DFT results

compound; space group; system; functional; remark; result
Al4Li4Si4H; #160; -; r2SCAN meta-GGA; -; volume per atom 16.1 Å3/atom
ZnTh2P2O2; #115; -; the learned potential PET-MAD, at its own relaxed structure and not DFT's; -; "MLIP-relaxed volume 18.10 Å3/atom; MLIP formation energy (MLIP-relaxed structures) -2.414 eV atom⁻¹; MLIP energy above competing phases (MLIP-relaxed structures) -41 meV/atom"
Co3Si; #221; (100) face; DFT (PBE); -; surface energy 2.16 J/m²
OV⁰ with Ge at a back site in 3C-SiC strained by (+2%, +2%, 0%); -; -; VASP (PBE, k-mesh); -; "0–0 transition energy 0.8822 eV; HR parameter S 0.972; Stark-effect dipole Δpz -1.23 D"
AlTl2F5; #123; (100) face, alternative termination; r2SCAN+rVV10; may be polar; surface energy 0.80 J/m²
GaLiP2S6; #149; -; optB86b-vdW; -; "volumetric mass density 2.75 g/cm3; energy relative to competing phases 2 meV/atom"
6R-lead iodide; #166; (01-18) face; r2SCAN+rVV10; -; surface energy 0.21 J/m²
Al2TeSe2; #9; -; HSE06+D3; -; magnetization M 0.00 μ_B/atom